Simulation summary

When LuCuS2 (lutetium copper sulfide) [P3m1] is calculated with DD-r2SCANH with spin-orbit coupling, the DD-r²SCANH Eg(min. direct) − Eg(fundamental) is 0.73 eV. We ran r²SCAN on Ti4CrBi2 intermetallic [I4/mcm] and found that its net spin moment is 0.03 μB/atom. When Li2SnSe3 (lithium tin selenide) [Cc] is calculated with strained cells' stresses (r2SCAN), the longitudinal elastic stiffness given to AMSET is 45 GPa. When Ga2SnTe (gallium tin telluride) [I-42d] is calculated with r²SCAN, the density ρ is 5.33 g/cc, the energy above the convex hull of competing phases is 36 meV atom⁻¹ and the cohesive energy per atom is 2.98 eV/atom. We ran Boltzmann equation in r2SCAN, with Ga's mass set to 27 on gallium tantalate [C2/m] (temperature: 300, mass of: Ga, mass: 27.0) and found that its share of κ_lat due to interband phonon tunnelling at room temperature (r2SCAN, Boltzmann equation, mass substitution on one element) is 4.12 %, its Γ_4ph/Γ_total of heat-carrying phonons at room temperature (r2SCAN, BTE, mass of one element changed) is 6.4 %, its phonon mean free path at 50% cumulative lattice thermal conductivity at room temperature (BTE, r2SCAN, one element's mass changed) is 88.7 nm, its κL along a at room temperature (BTE, r2SCAN, one element's mass modified) is 8.56 W/m-K, its κl,b (300 K, BTE, r2SCAN, mass substitution on one element) is 13.65 W/m-K and its c-axis lattice thermal conductivity at room temperature from the Boltzmann transport equation in r2SCAN with the atomic mass of one element altered is 9.05 W/m-K. We ran r2SCAN, for the best-conducting or the mean polarisation on Ta2V2AuC3 (tantalum vanadium gold carbide) [P6_3/mmc] (remark: above a zero of ε1 at 0.36 eV that is too damped to count) and found that its lowest plasmon energy for the most conductive or the average polarisation is 12.05 eV. We ran r²SCAN on wolframite indium tantalate and found that its formation energy is -2.64 eV/atom. When NbRhSi (niobium rhodium silicide) [Pnma] is calculated with r²SCAN, the density ρ is 8.47 g/cc, the energy above the convex hull of competing phases is -151 meV atom⁻¹, the cohesive energy per atom is 6.43 eV/atom and the total DOS at the Fermi energy is 0.19 per eV per atom. We ran r²SCAN on Ga3Se4 [Fd-3m] and found that its bulk modulus K is 64 GPa. We ran AMSET without the carriers' screening of phonons (r2SCAN's bands fitted to HSE06's, with spin-orbit coupling) on CdCu2SiTe2Se2 [Fmm2] and found that its μe (n = 10¹⁹ cm⁻³, 600 K, AMSET) is 130 cm2/V·s. When YZr3N4 [Cmmm] is calculated with GGA-PBEsol, the resistivity of a square wire of width 8 nm at room temperature is 22.3 μΩ·cm. We ran HSE06 on GaNb3O9 (gallium niobium oxide) [Pmma] and found that its computed min. direct gap is 3.77 eV and its computed band gap in the presence of spin-orbit coupling is 3.71 eV. When LiSi2N3 [Cmc2_1] is calculated with r2SCAN+rVV10, the formation energy is -1.37 eV/atom. We ran anisotropic Eliashberg theory in r2SCAN on Ti2V3C4 [C2/m] and found that its anisotropic Eliashberg Tc (r2SCAN) is 0.3 K. When Sr3Ga3TaSi2O14 [P321] is calculated with r²SCAN, the lattice thermal conductivity κa at room temperature from r2SCAN BTE calculations is 1.44 W/m-K, the κph(300 K) parallel to b from the Peierls–Boltzmann equation at the r²SCAN level is 1.44 W/m-K, the r2SCAN BTE lattice thermal conductivity along c at room temperature is 2.39 W/m-K, the phonon mean free path at which the normalized cumulative κL reaches 0.5 (BTE with r2SCAN, T = 300 K) is 13.5 nm, the lattice contribution to the thermal conductivity at room temperature (directional average, single isotope per element, r2SCAN + BTE) is 1.77 W/m-K and the four-phonon scattering fraction for heat-carrying modes at room temperature from the Boltzmann transport equation with r2SCAN is 12.1 %. When La2W2N5H [Amm2] is calculated with harmonic phonons in HSE06 (as a correction to r2SCAN's), the ω_max(Γ) (HSE06, no LO-TO splitting) is 1395 cm^-1, the HSE06 most negative phonon frequency (0 if no imaginary modes) is -71 cm^-1, the HSE06 frequency of the softest zone-centre optic mode (negative when imaginary) is 85 cm^-1, the HSE06 frequency of the lowest cell-doubling zone-boundary mode (imaginary modes shown as negative) is -71 cm^-1 and the maximum phonon frequency (HSE06) is 1425 cm^-1. When ThSe [Fm-3m] is calculated with r²SCAN, the density ρ is 9.84 g/cc, the energy above the convex hull of competing phases is 8 meV atom⁻¹, the cohesive energy per atom is 5.95 eV/atom and the total DOS at the Fermi energy is 0.72 per eV per atom. In the lab, it shows a density of 10.2 g/cm³ (NaCl type, X-ray density, X-ray diffraction). We ran r²SCAN on La3Ni2Ge2 (lanthanum nickel germanide) [Immm] and found that its formation energy is -0.69 eV/atom. When W2Fe21C6 (tungsten iron carbide) [Fm-3m] is calculated with r²SCAN, the bulk modulus K is 254 GPa. When Al6Ca4O12S [I-43m] is calculated with r2SCAN+rVV10, the density ρ is 2.49 g/cc, the energy above the convex hull of competing phases is 45 meV atom⁻¹ and the cohesive energy per atom is 6.24 eV/atom. We ran HSE06 on Mg5Ca3Si8O24 [P1] and found that its formation energy is -3.01 eV/atom. When Al2VO5 [Cmcm] is calculated with r2SCAN+U, the volume per atom is 10.0 Å³/atom. We ran r²SCAN on the (001) face of zincospiroffite (Zn2Te3O8) and found that its surface formation energy is 0.38 J/m^2. When V4BeC2 (vanadium beryllium carbide) [Cmcm] is calculated with r²SCAN, the density ρ is 5.45 g/cc, the energy above the convex hull of competing phases is 21 meV atom⁻¹, the cohesive energy per atom is 5.89 eV/atom and the total DOS at the Fermi energy is 0.52 per eV per atom. We ran ensemble Monte Carlo (on r2SCAN's valleys corrected by HSE06, with an input set by hand) on MgCdSe2 (magnesium cadmium selenide) [Pmn2_1] (bands: hse06, direction: fastest, kelvin: 300, field: 100, length: 50, alpha: 0.2) (remark: with an input chosen by hand) and found that its maximum of the electron velocity–field curve is 1.72 10⁷ cm/s, its field strength at which the electron drift velocity rises to 90% of its maximum is 34 kV/cm, its electric field at peak electron drift velocity is 42 kV/cm, its electron velocity roll-off from the peak field Ep to 2E_p is 36 %, its electron drift velocity at 100 kV/cm is 0.98 10⁷ cm/s and its average energy per electron in an electric field of 100 kV/cm is 1.317 eV. We ran HSE06 on LaNb3O9 (lanthanum niobium oxide) [C2/m] and found that its volume per atom is 14.0 Å³/atom. When Fe13Co2 [C2/m] is calculated with r²SCAN, the formation energy is -0.07 eV/atom. We ran GGA-PBEsol on MnP-type WP [Pnma] and found that its bulk modulus K is 243 GPa. We ran r2SCANh on CuTaO3 [R-3c] and found that its volume per atom is 10.9 Å³/atom. When GaGeI [Cmcm] is calculated with a fit to the RPA's screening (on r2SCAN's bands), the range-separation parameter μ is 1.13 Å⁻¹. We ran r2SCANh on ZnInAlO4 [Cmcm] and found that its volume per atom is 11.4 Å³/atom. When CuAl2-type diiron boride is calculated with revTPSS, the density ρ is 7.75 g/cc and the total DOS at the Fermi energy is 0.65 per eV per atom. In the lab, it shows a density of 7.32 g/cm³ (tetragonal).